First-principles data

Co(0001) (clean surface), surface Co atom (bonded to H and 9 Co, and to B of the adsorbate; 0.1 Å above the adsorbate-free surface's top heavy atom; one of 2 alike) beside the adsorbed product of the step B2H6 → H* + B2H5* (B2H6 dissociates at its B-H bond), adsorption density 1.19 nm⁻² by r2SCAN on r2SCAN+rVV10 geometries (remark: the product may have lower forms) → Bader charge of Co (ground state) 0.09 e, Bader charge of Co (with the core hole, counting its charge) -0.03 e, local spin moment of Co (ground state) 1.66 μB, local spin moment of Co (with the core hole) 0.35 μB